Computed values

Compound; Functional; Remark; Interfacial electron transfer into the electrode per unit area (Bader charge analysis) [per nm²]
a stack of amorphous Al2O3 between TiN(001) electrodes; LAK; one small model of the interface; 0.44
MIM capacitor stack with an amorphous SiO2 dielectric, Ru(0001) electrodes and 1.1 added O atoms per nm²; HSE06; "one small model of the interface; run without spin"; -1.59
stack of monoclinic ZrO2(010) between TiN(001) electrodes; r2SCAN; one small model of the interface; -0.91
stack of monoclinic HfO2(010) between Mo(110) electrodes with 5.6 more O per nm²; r2SCAN; one small model of the interface; -7.19
a stack of amorphous ZrO2 between Pt(111) electrodes; PBEsol; one small model of the interface; 0.69
TiN(001)/amorphous Ta2O5/TiN(001) structure with its oxygen content raised by 5.2 atoms per nm²; PBEsol; one small model of the interface; -5.13
a stack of amorphous Al2O3 between TaN(001) electrodes with 4.8 more O per nm²; HSE06; one small model of the interface; -5.47
a stack of monoclinic HfO2(010) between TiN(001) electrodes; PBEsol; one small model of the interface; -0.98
stack of amorphous HfO2 and amorphous SiO2 between TiN(001) electrodes with 1.7 more O per nm²; LAK; one small model of the interface; -2.37
Ti3AlC(001)/a-HfO2/Ti3AlC(001) sandwich structure; r2SCAN; one small model of the interface; -3.30